{"compound": "CsICl6", "space_group": "R-3m", "method": "DFT-r2SCAN", "calculated min. direct gap [eV]": 2.439}
{"compound": "tetragonal Ca2 Pd1", "space_group": "I4/mmm, no. 139", "method": "SCAN", "volume per atom [Å^3/atom]": 28}
{"compound": "orthorhombic O4 Zn2 Zr1", "space_group": "Imma, no. 74", "method": "PET-MAD-S 1.6 (machine-learned potential)", "volume per atom [Å^3/atom]": 12}
{"compound": "trigonal Cd3 Mg1 S3 Se1", "space_group": "P3m1, no. 156", "system": "at 3 GPa", "method": "HSE03", "volume per atom [Å^3/atom]": 24}
{"compound": "monoclinic Ag2 Ca1 S1 Si1 Te3", "space_group": "Cm, no. 8", "method": "DFT-HSE06", "wavenumber of the lowest-lying optical phonon at the Brillouin zone centre (negative if imaginary) [cm^-1]": 22.65}
{"compound": "IrN2", "space_group": "P21/c", "system": "+1.5% uniaxial strain along [100]", "method": "DFT-PBEsol", "volume per atom [Å^3/atom]": 9}
{"compound": "rhombohedral Cl6 Cu2 Sn1", "space_group": "R3, no. 146", "system": "+1.5% biaxial strain in the (0001) plane", "method": "rVV10", "remark": "without LO-TO splitting", "highest-frequency Γ mode without LO–TO splitting [cm^-1]": 263}
{"compound": "monoclinic As2 B1 In4 P1 Sb2", "space_group": "Cm, no. 8", "system": "-2.4% biaxial strain in the (001) plane", "method": "MACE-MPA-0 (machine-learned potential)", "remark": "without LO-TO splitting", "highest-frequency Γ mode without LO–TO splitting [cm^-1]": 453}